Computed values

crystal; symmetry; system; method; remark; result
rutile TiO2 with 2 Gd for Ti and 1 O vacancy in 12 formula units; -; lowest arrangement found, stress-free, space group P1, the ideal rutile cell's axes a ≤ b; LDA; "the same calculation in r2SCAN+rVV10 missed its lab check; the rutile cell is partly reconstructed; the rutile cell can't hold a distortion that may lower it; the cell is polar, so this may be a frozen ferroelectric's response; undoped rutile TiO2 comes out much too soft"; "ω_soft (E ∥ a) 266 cm^-1; frequency of the soft mode polarized along b 262 cm^-1; c-axis soft-mode frequency 57 cm^-1; fraction of the a-axis ionic permittivity due to the soft mode 0.13; b-axis soft-mode contribution normalized to the b-axis ionic dielectric constant 0.11; fraction of the c-axis ionic permittivity due to the soft mode 0.57"
HfO2:Y,P (9.38 and 9.38 cat%, respectively) in the monoclinic P21/c phase; -; fully relaxed, single Hf26Y3P3O64 SQS; HSE06; not checked against measurements; "shortest edge length of the pseudo-cubic unit cell 5.154 Å; pseudocubic lattice parameter b_pc, with a_pc ≤ b_pc ≤ c_pc 5.234 Å; pseudocubic long-axis length 5.401 Å"
interstitial O2 molecule in InGaZnO4 (amorphous); -; located by a void, where at net charge 0 it sits as triplet molecular O2, one end forming a 2.62 Å In–O bond and the other O free of metal bonds; r²SCAN; "a learned potential made the glass; not checked against measurements, and a related check on crystals missed; one site in one model; includes a lasting rearrangement of the glass"; effective U of the defect -0.19 eV
W–Se divacancy in freestanding monolayer 2H-WSe2; -; -; dielectric-dependent range-separated hybrid r²SCAN; such values missed their lab check; "(+1/0) defect level above the top of the valence band 0.30 eV; (+1/0) defect level below the bottom of the conduction band 2.28 eV; (+1/0) charge transition level relative to the vacuum level -5.47 eV; (0/-1) defect level above the top of the valence band 1.33 eV; (0/-1) defect level below the bottom of the conduction band 1.25 eV; (0/-1) charge transition level relative to the vacuum level -4.44 eV"
a free-standing (001) film of 6 cation layers cut from tetragonal (P42/nmc) Hf0.5Zr0.5O2; -; indexed on a 3.6 × 3.6 × 5.2 Å cell, Hf and Zr in alternate planes, with 2 H2O taken up on each face per 26 Å² cell; r²SCAN+rVV10; "not checked against measurements; it may have no barrier to the lower form; only metastable"; "mean cation q_Bader (cation layer 1 from the surface, two-face average) 2.66 e; mean cation q_Bader (cation layer 2 from the surface, two-face average) 2.67 e; mean cation q_Bader (cation layer 3 from the surface, two-face average) 2.67 e"
Zr-doped rutile TiO2 (1 Zr replacing Ti in 8 formula units); -; (001) film at +2% biaxial strain, space group C2, the ideal rutile cell's axes a ≤ b, single domain at 0 K and fixed strain; LDA; "the same calculation in r2SCAN+rVV10 missed its lab check; a very soft mode makes the permittivity uncertain normal to the film; functionals disagree on how polar it is; the cell is polar, so this may be a frozen ferroelectric's response; undoped rutile TiO2 comes out much too soft"; "minimum principal static relative permittivity 188; intermediate principal static relative permittivity 218; largest principal component of the total (electronic + ionic) static dielectric tensor 520"
amorphous Ta2O5 with 4.7 OH per nm²; -; reaction OH* + BuPO3H2 → O2P(OH)Bu* + H2O (BuPO3H2 = butylphosphonic acid), 1.27 nm² cell, gas at 10 Pa; transition-state theory on rev-vdW-DF2//r²SCAN+rVV10; "this method missed its lab check on sticking probabilities; a higher saddle may lie on the way; a lower path may exist; one patch of a glass that a learned potential made; the slab has a lower form; with estimated vibrations"; "log10(net TOF / s⁻¹) at 150 °C, without competing reactions 2.3; log10(net TOF / s⁻¹) at 250 °C, without competing reactions 4.2; log10(net TOF / s⁻¹) at 350 °C, without competing reactions 4.2; log10(net TOF / s⁻¹) at 450 °C, without competing reactions 4.2"
reaction Ru(chd)(CO)3* → Ru(chd)(CO)2* + CO* on Ru/Si-terminated CsCl-type RuSi(110); -; chd: 1,3-cyclohexadiene; r²SCAN+rVV10//rev-vdW-DF2; this method puts whole depositions too far uphill; reaction energy E_rxn, non-interacting separate adsorbates -2.53 eV
tetragonal Al3Ta; #139; Al_Ta, Strukturbericht D0_22; RPBE + dilute-defect thermodynamics with r²SCAN vibrations; not checked against measurements; "lg c_d at thermal equilibrium, 400 °C, stoichiometric material, c_d per lattice site -14.3; log10 c_eq (per lattice site) at 400 °C, Al-rich by 0.2 at.% -6.8; log10 c_eq (per lattice site) at 400 °C, Ta-rich by 0.2 at.% -19.8"
fourth transition state in the aqueous cleavage of the Si-N bond of Si(OH)3-NH2 (a cluster model of silicon nitride) by OH⁻ with N(CH3)4⁺; -; "3 further explicit waters, etchant at 1 mol/L, its parts already together, associative path; at this point: Si-N breaks"; ωB97M-V/SMD//B3LYP-D4; -; "WBI of the Si–N bond to the leaving group 0.20; IAO net charge q(Si) of the central atom 1.84 e; leaving-nitrogen IAO charge -0.80 e"
hydrogenated amorphous silicon carbonitride (a-SiCN:H, 21 at.% H, Si46N32C26H28 cell); -; reaction Si-N + HF → Si-F + H-N of one molecule with one Si-N bond, one representative 1.73 Å bond, attacked Si coordinated by 2 N and 2 C, leaving N by 3 Si at 121° and 122° to that bond; PBE0-D3(BJ) on r²SCAN+rVV10 geometries; "not checked against measurements; the glass is a bond-switching model; this glass's gap and easiest reactions may be those of defects"; energy of the unreacted molecule adjacent to the bond vs. the isolated molecule and guest-free glass -0.29 eV
amorphous InZnO_x (In/Zn = 5/1); -; "O atom (bonded to 3 In and 1 Zn; to 3 In without the defect; 3.64 Å from the defect) at interstitial H (charge -1; as a hydroxyl; nearest metals In at 2.4 Å, In at 2.6 Å, In at 2.6 Å, In at 2.9 Å and In at 3.0 Å)"; HSE06 on r²SCAN geometries; "such values missed their lab check; a learned potential made the glass; it may ionize in a larger cell; metals trap two of the electrons, and in HSE06 such forms are almost never as stable as charge +1; includes a lasting rearrangement of the glass"; ¹⁷O quadrupolar coupling constant C_Q 3.66 MHz
Os; P63/mmc; free-standing 0.95 nm diameter [10-10] nanowire, 24 atoms per repeat, 300 K, current along the wire; r²SCAN; "not checked against measurements; magnetic here, unlike the bulk, perhaps spuriously; functionals differ widely on its moments"; "conductance in the ballistic limit (Fermi energy shifted by -0.2 eV) 6.58 G₀; conductance in the ballistic limit (Fermi energy shifted by -0.1 eV) 6.09 G₀; conductance in the ballistic limit (Fermi energy shifted by +0.1 eV) 5.35 G₀; conductance in the ballistic limit (Fermi energy shifted by +0.2 eV) 6.00 G₀"
amorphous InGaO_x (In/Ga = 1/5); -; "O atom (bonded to 3 Ga; 3.87 Å from the defect) at interstitial H (charge +1; as a hydroxyl; nearest metals In at 2.4 Å, Ga at 2.5 Å, In at 2.6 Å, Ga at 3.0 Å and Ga at 3.4 Å)"; LAK on r²SCAN geometries; "such values missed their lab check; a learned potential made the glass"; ¹⁷O quadrupolar coupling constant C_Q 5.76 MHz
monoclinic Al7BN8; #8; Y_Al, atomically ordered alloy, substitution at the 4b Wyckoff site, 4 neighbouring N atoms, average site–N distance 1.90 Å; r²SCAN; -; "N_unpaired (q = +3) 1; N_unpaired (q = +2) 0.0; N_unpaired (q = 0) 0.0; N_unpaired (q = -1) 1; N_unpaired (q = -2) 0.0; Y local moment for q = +3 (PAW sphere) 0.03 μ_B"
perovskite-phase SrTiO3 with Zr occupying 1 of the Ti sites in 4 formula units; -; pseudomorphic (001) layer, equibiaxial strain +2%, crystal symmetry P1, pseudocubic axis convention a ≤ b; LDA; "not checked against measurements; for one orientation of the dopants; omits the quantum motion that keeps real SrTiO3 non-polar; includes local shifts around the defects"; "mean polar displacement Δ_Ti along a 0.110 Å; average polar shift of Ti in the b direction 0.110 Å; mean polar off-centring of titanium along the c axis 0.038 Å"